DFT results

C11H18N4S3 (P21); r²SCAN+rVV10 shifted to the HSE06 gap; n(0) 1.83; electronic part of the relative permittivity (ε_el) 3.36; refractive index n (λ = 589 nm) 1.89; long-wavelength birefringence 0.271; Δn(589 nm) 0.310; Abbe value 19
CrCo7 (P-6m2); r²SCAN; ⟨V_Bader⟩(Cr) 9.8 Å^3; ⟨V_Bader⟩(Co) 11.0 Å^3
YFeCrO5 (P2_1/c); r²SCAN+U shifted to the HSE06 gap; n(0) 2.26; electronic part of the relative permittivity (ε_el) 5.09; refractive index n (λ = 589 nm) 2.42; long-wavelength birefringence 0.177; Δn(589 nm) 0.219; E_onset (direct absorption, α = 1/μm) 2.40 eV
Hg2NbBr5 (I4mm); r²SCAN+rVV10; ⟨V_Bader⟩(Hg) 34.5 Å^3; ⟨V_Bader⟩(Nb) 13.6 Å^3; ⟨V_Bader⟩(Br) 34.9 Å^3
Y2Ru4Ge3P (P4mm); r²SCAN; germanium 4p occupation number per atom 2.8; Ge 4p-band center vs. E_F (occupied states) -3.72 eV; phosphorus 3p occupation number per atom 3.4; P 3p-band center vs. E_F (occupied states) -4.98 eV
CuAu3Ge (P2_1/m); r²SCAN; DOS at the Fermi level 0.26 per eV per atom
Ag(C4H4N2)(NO2) (C2/c); r²SCAN+rVV10; K/μ 3.75; longitudinal sound velocity 3.40 km/s; shear wave velocity 1.51 km/s; average elastic wave velocity v_m 1.70 km/s; Debye characteristic temperature 234 K; minimum lattice thermal conductivity κ_min 0.76 W/m·K
Rb7Fe2O8 (P2_1/c); r²SCAN+U; distance between the nearest iron and oxygen atoms 1.72 angstrom; distance between the nearest rubidium and oxygen atoms 2.68 angstrom
EuAu3(CN)6·3H2O (P6_3/mcm); r²SCAN+rVV10; Fermi-level DOS projected onto Eu 5d orbitals (per eV per Eu atom) 0.033; Fermi-level DOS projected onto Eu 4f orbitals (per eV per Eu atom) 5.02; Fermi-level DOS projected onto Au 5d orbitals (per eV per Au atom) 0.33; Fermi-level DOS projected onto C 2p orbitals (per eV per C atom) 0.032; Fermi-level DOS projected onto O 2p orbitals (per eV per O atom) 0.017; Fermi-level DOS projected onto N 2p orbitals (per eV per N atom) 0.014
CaNi3Ge2 (P6/mmm); r²SCAN; L* value 74; CIELAB a* 1; CIE 1976 b* coordinate 7; CIELAB chroma C* 7
LiTlNpS3 (Cmcm); r²SCAN; heat of formation -1.46 eV atom⁻¹
TiCu2Zn2 (Immm); r²SCAN; zz component of the Ti electric-field-gradient tensor in its principal axis system -5.78 ×10²¹ V/m²; Ti-site field-gradient asymmetry parameter 0.30; Ti NQCC (absolute value) 34.5 MHz; max. NQR freq. (Ti) 7.33 MHz; zz component of the Cu electric-field-gradient tensor in its principal axis system 0.91 ×10²¹ V/m²; Cu-site field-gradient asymmetry parameter 0.26
C6H6ONBr (P21); HSE06; calculated E_gap 4.76 eV
BaMn2Ru4O11 (C2/c); r²SCAN+U; barium 5p occupation number per atom 5.9; Ba 5p-band center vs. E_F (occupied states) -12.48 eV; manganese 3d occupation number per atom 5.0; Mn 3d-band center vs. E_F (occupied states) -3.91 eV; ruthenium 4d occupation number per atom 6.0; Ru 4d-band center vs. E_F (occupied states) -3.47 eV
PbSmInBr6 (P-31c); r²SCAN+rVV10 shifted to the HSE06 gap; n(0) 2.05; electronic part of the relative permittivity (ε_el) 4.21; refractive index n (λ = 589 nm) 2.15; long-wavelength birefringence 0.043; Δn(589 nm) 0.048; Abbe value 14
TaNbAuC (R3m); r²SCAN; tantalum 5d occupation number per atom 3.8; Ta 5d-band center vs. E_F (occupied states) -3.64 eV; niobium 4d occupation number per atom 4.1; Nb 4d-band center vs. E_F (occupied states) -3.12 eV; gold 5d occupation number per atom 9.5; Au 5d-band center vs. E_F (occupied states) -4.89 eV